Calculated properties

Compound, Case, Functional, Remark, Result
trimethylaluminum (TMA) adsorbed on clean Ru(101̄0), "coverage 1.09 × 10¹⁴ cm⁻², molecular state", vdW-DF2, "partly dissociated, with a bond stretched by over 18%; at best metastable, as a reacted form is lower in r2SCAN+rVV10", shortest bond from adsorbate Al to surface Ru 2.58 Å
AlMe2(OiPr) adsorbed on bare RuAl(110), "coverage 1.00 × 10¹⁴ cm⁻², molecular state", r2SCAN+rVV10, "at best metastable, as a reacted form is lower in r2SCAN+rVV10", shortest bond from adsorbate Al to surface Ru 2.49 Å; shortest bond from adsorbate C to surface Ru 2.29 Å; shortest bond from adsorbate O to surface Al 1.93 Å; largest change in Al-C bond length on adsorption 0.251 Å; largest change in Al-O bond length on adsorption 0.140 Å; largest change in C-H bond length on adsorption 0.028 Å